H_i in a-In-Hf-O (In:Hf = 5:1) (155-atom sample no. 4) was studied in HSE06 (remark: a learned potential made the glass; the activation energy is too high, to judge by measurements on In-Ga-Zn oxides), where its long-range migration barrier from the deepest site (charge +1) equals 1.37 eV. interstitial H in amorphous In-Ti oxide (In:Ti = 5:1) (155-atom sample no. 1) was studied in r2SCAN (remark: a learned potential made the glass; the activation energy is too high, to judge by measurements on In-Ga-Zn oxides), where its long-range migration barrier from the deepest site (charge +1) equals 1.36 eV.